formula & symmetry & case & method & remark & ¹⁷⁷Hf principal hyperfine coupling constant (smallest in magnitude) [MHz] & ¹⁷⁷Hf HFC principal value A$_{ii}$ (second largest in magnitude) [MHz] & principal component of A(¹⁷⁷Hf) with the largest absolute value [MHz] \\
\hline
HfZrO4 & Pc & F on O's site next to Y on Hf's site, polar orthorhombic phase, Hf and Zr in alternate (001) planes, charge +1, spin 1/2, on the O site with 2 Hf and 1 Zr at a mean 2.11 Å, about C1 symmetry, nucleus: Hf with 7 O at 2.00 to 2.25 Å, 3.13 Å from the atom with the most spin & hybrid DFT (HSE06) & a lower, rearranged state exists; the isotropic part lacks core polarization & -5.55 & -5.91 & -6.24 \\
monoclinic HfO$_{2}$ & P2$_{1}$/c & Sr$_\text{Hf}$, charge -1, spin 1/2, about C1 symmetry, nucleus: Hf with 7 O at 2.03 to 2.28 Å, 3.89 Å from the atom with the most spin & hybrid DFT (HSE06) & this charge is never the stable one; the isotropic part lacks core polarization & 3.90 & 4.03 & 13.8 \\
2H-AlN & - & Mg$_\text{Al}$–Hf$_\text{Al}$ center, charge -1, spin 1/2, about Cs symmetry, nucleus: Hf with 5 N at 2.04 to 2.92 Å, part of the defect and with the most spin & hybrid DFT (HSE06) & hardly checked against measurements for such a metal; the orbital term is left out, and may be large; the isotropic part lacks core polarization & 62.7 & 66.5 & 139 \\
α-quartz GeO$_{2}$ & P3$_{1}$21 & N$_\text{O}$–Hf$_\text{Ge}$ center, charge +1, spin 1, about C1 symmetry, nucleus: Hf with 4 O at 1.90 to 2.27 Å and 1 N at 2.35 Å, part of the defect, 2.35 Å from the atom with the most spin & hybrid DFT (HSE06) & the isotropic part lacks core polarization & -13.7 & -13.9 & -14.9 \\